Calculations on a vacancy on the N sublattice (V_{N}) in AlN (charge 0, spin 1/2, about Cs symmetry, nucleus: N with 4 Al at 1.88 to 1.89 Å, 1.88 Å from the atom with the most spin) with r²SCAN on HSE06 geometries (remark: in a test radical the isotropic part was over 25% off the all-electron value) yield a ¹⁴N isotropic hyperfine coupling constant of 27.3 MHz and a nitrogen-14 anisotropic hyperfine parameter (A∥ − a)/2 of 2.79 MHz.

With r²SCAN on HSE06 geometries, we obtain for Zn replacing Si (Zn_{Si}) in β-Si3N4 (charge -1, spin 1/2, about Cs symmetry, nucleus: N with 2 Si at 1.74 Å and 1 Zn at 1.99 Å, with the most spin) (remark: in a test radical the isotropic part was over 25% off the all-electron value) a ¹⁴N isotropic hyperfine coupling constant of 46.3 MHz and a nitrogen-14 anisotropic hyperfine parameter (A∥ − a)/2 of 34.1 MHz.

With PBEsol on HSE06 geometries, we obtain for N on O's site next to interstitial H in rutile GeO2 (P42/mnm) (charge +1, spin 1/2, about Cs symmetry, nucleus: N with 3 Ge at 1.90 to 1.95 Å, part of the defect and with the most spin) a ¹⁴N isotropic hyperfine coupling constant of 24.0 MHz, a nitrogen-14 anisotropic hyperfine parameter (A∥ − a)/2 of 36.7 MHz, a ¹⁴N quadrupole coupling constant e²qQ/h of 2.59 MHz and a site spin magnetisation (Voronoi-cell integration) of 0.774 electrons.

Calculations on the B-N pair (B_{Ga}–N_{i}) in GaN (charge +2, spin 1/2, about Cs symmetry, nucleus: N with 1 B at 1.47 Å and 3 Ga at 1.98 to 2.12 Å, 2.41 Å from the atom with the most spin) with PBEsol on HSE06 geometries yield a ¹⁴N isotropic hyperfine coupling constant of 6.35 MHz, a nitrogen-14 anisotropic hyperfine parameter (A∥ − a)/2 of 1.38 MHz, a ¹⁴N quadrupole coupling constant e²qQ/h of -1.11 MHz and a site spin magnetisation (Voronoi-cell integration) of 0.026 electrons.

With HSE06, we obtain for the O-vacancy pair (O_{N}–V_{Si}) in sinoite (Si2N2O) (charge -2, spin 1/2, about C1 symmetry, nucleus: N with 2 Si at 1.66 Å, with the most spin) a ¹⁴N isotropic hyperfine coupling constant of 39.7 MHz, a nitrogen-14 anisotropic hyperfine parameter (A∥ − a)/2 of 32.8 MHz, a ¹⁴N quadrupole coupling constant e²qQ/h of 4.44 MHz, a quadrupolar asymmetry parameter ηQ of 0.81, a site spin magnetisation (Voronoi-cell integration) of 0.676 electrons and an atomic s spin population ρs (PAW sphere) of 0.022 electrons.

Calculations on interstitial B in BN (F-43m) (charge 0, spin 1/2, about C2v symmetry, nucleus: N with 3 B at 1.28 to 1.43 Å, with the most spin) with PBEsol on HSE06 geometries yield a ¹⁴N isotropic hyperfine coupling constant of 9.94 MHz, a nitrogen-14 anisotropic hyperfine parameter (A∥ − a)/2 of 25.2 MHz, a ¹⁴N quadrupole coupling constant e²qQ/h of -2.31 MHz and a site spin magnetisation (Voronoi-cell integration) of 0.419 electrons.